Computed values

r2SCAN predicts that Ge3Si4 (R3m) has a wavenumber of the lowest-lying optical phonon at the Brillouin zone centre (negative if imaginary) of 48.43 cm^-1, an average lattice thermal conductivity at room temperature of 47.82 W/(m·K), a lattice contribution to the thermal conductivity normal to the c axis at room temperature of 58.05 W/(m·K), a κ_ph ∥ c at room temperature of 27.36 W/(m·K) and a mean κ_lat of the monoisotopic crystal at room temperature of 55.59 W/(m·K).
optB88-vdW gives Si4GeC3 (P-43m) (under biaxial strain of +0.8% in the (001) plane) (remark: doubtful: the result may have an error that comes from the set-up or the analysis; without LO-TO splitting) an ω_max(Γ) of 663 cm^-1.
LDA predicts that Pb6CdTe7 (I4/mmm) has a calculated energy gap of 0.43 eV.
r2SCAN predicts that Li2BeGeSe4 (I-4) (on the lattice of Li2BeSiSe4) has a static dielectric constant κ of 7.8.
r2SCAN gives Ga5PAsSb3 (R3m) (ε_[11-20] = +1.5%, uniaxial) an average volume per atom of 26.1 A^3/atom.
HISS gives NiAs-type titanium(II) selenide (under biaxial strain of -1% in the (11-20) plane) a calculated energy gap of 0.00 eV.
r2SCAN gives IrCuAl6 (P4/mmm) an average volume per atom of 14.4 A^3/atom.
PBEsol+DMFT gives TiW2N3 (P63mc) (on the lattice of TiNb2N3) a maximum PM-phase persistent d-shell moment of 0.000 μ_B, a highest instantaneous on-site magnetic moment of the d electrons of 1.354 μ_B and an effective mass enhancement of 1.031.